DFT results

Compound; Symmetry; System; observed; Theory; Remark; Result
In3GaTeSe3; Pmn21; neutral Ga interstitial, 32-atom cell, from the pure elements; -; r2SCAN+D3(BJ)-ATM; doubtful: it includes the strain energy of another functional's geometry; formation energy 1.39 eV
NbSc6O12; R-3, #148; neutral oxygen self-interstitial (O_{i}), 38-atom simulation cell; -; DFT-PBEsol; -; density of states within about 0.4 eV of the Fermi level 0.445 states/eV per atom
Cu2Ti; -; thin (10-10)-oriented layer, about 7 Å thick, with iridium in place of the outermost copper; -; DFT-PBEsol; -; "mean distance to the nearest neighbour 2.460 Å; height between the outermost atoms 6.101 Å; distance from a replaced site to the nearest atom of the rest of the film 2.507 Å"
indium(II) telluride-II; -; indium-site beryllium (Be_{In}), substituted fraction x = 1/16; -; DFT-r2SCAN; -; density of states within about 0.4 eV of the Fermi level 0.411 states/eV per atom
CdVI4; C2/m, #12; 2D slab, 2 layers thick; -; DFT (LDA); -; magnetic moment 0.50 μB per atom
SC16 gallium monoarsenide (001) surface; Pa-3, #205; 10.4-Å-thick slab; GaAs (F-43m): ionisation energy 5.4 eV ((001) face, c(2x8) reconstruction, corrected value, ultraviolet photoemission); DFT-HSE06; -; ionization energy 5.14 eV
PdIr2Y3; Cmmm, #65; neutral palladium-on-yttrium antisite defect (Pd_{Y}) (8-fold site), 24 atoms per supercell, pure elements as reference; -; MACE-MPA-0 (machine-learned potential); -; formation energy 1.74 eV
Pd7Ti3 (100) surface; C2/m, #12; 6.9-Å-thick slab; -; r2SCAN+SOC; -; density of states within about 0.2 eV of the Fermi level 0.766 states/eV per atom
SnCoRuMn; F-43m, #216; -; -; DFT-r2SCAN; -; "elastic constant C12 132.0 GPa; elastic constant C44 111.2 GPa; largest spin moment on one atom 3.562 μB; Poisson's ratio (Hill average) 0.287; longitudinal speed of sound in a polycrystal 5.362 km/s; transverse speed of sound in a polycrystal 2.928 km/s"
antiperovskite AlY3C; -; aluminum-site mercury (Hg_{Al}), substituted fraction x = 1/8; -; PET-OMat-S (machine-learned potential); -; substitution energy 0.09 eV
CuPd3 (0001) surface; P6_3/mmc, #194; 4.4-Å-thick slab; -; DFT-HSE06; -; calculated band gap 0.00 eV
Ga2In5PSb6; R3m, #160; -; -; DFT-PBEsol; -; formation energy -0.07 eV per atom
Sc5SbTe4; I4/m; -; -; vdW-DF-cx; -; density of states within about 0.2 eV of the Fermi level 0.694 states/eV per atom
Al4GaInAs6; P3m1, #156; neutral aluminum-on-arsenic antisite defect (Al_{As}) (site 2 of 6), 48-atom simulation cell; -; DFT-HSE06; -; calculated gap between filled and empty levels 0.000 eV
Zn3Hg2Se3Te2 (11-20) surface; R3m, #160; 4.2-Å-thick slab; -; HSE12; -; calculated band gap 2.86 eV
Fe4PdNi7; P-1; (001) surface, 18.4 Å film; -; DFT-r2SCAN; -; "density of states within about 0.2 eV of the Fermi level 0.766 states/eV per atom; spin polarisation near the Fermi level -62.77 %; largest spin moment on one atom 3.292 μB"
Zn7S3Se4; Imm2, #44; -; -; DFT-PBEsol; -; hole mass (harmonic mean over directions) 0.302 m_e
SnB2O3F2; P31m, #157; tin-site aluminum (Al_{Sn}), substituted fraction x = 1/8; -; DFT-PBEsol; doubtful: it includes the strain energy of another functional's geometry; substitution energy -0.05 eV
Ga3CuTi3 (001) surface; C2/m, #12; 13.4-Å-thick slab; -; DFT-r2SCAN; -; work function 4.28 eV
B-ditantalum pentoxide; -; tantalum-site iridium (Ir_{Ta}), substituted fraction x = 1/8; undoped Ta2O5 (phase not stated): band gap 3.9 eV; vdW-DF2; doubtful; calculated widest gap near the Fermi level 1.335 eV
CuPdBr6; C2/m, #12; -; -; HSE12; -; calculated band gap 1.63 eV
CeRuSi3; I4mm; (100) surface, 8.3 Å film; -; r2SCAN+SOC; -; work function 4.11 eV
ZnTeMoO6; P2_12_12, #18; 2D slab, 1L; -; DFT (LDA); -; calculated band gap 3.04 eV
MgYCu; C2/m; Cd substituting for Mg, 1 in 12; -; DFT-HSE06; -; density of states within about 0.4 eV of the Fermi level 0.560 states/eV per atom